Calculated properties

At the RPBE//r2SCAN+rVV10 level, the reaction Mo(PhEt)2 → Mo(PhEt)* + PhEt (Mo(PhEt)2 = bis(ethylbenzene)molybdenum) on TiN(111) with a full monolayer of O at the next-layer N lattice sites and 1/3 ML H bonded to O (1.62 nm² cell) (remark: not checked against measurements) shows an overall energy change of reaction from isolated reactants to isolated products of 0.94 eV.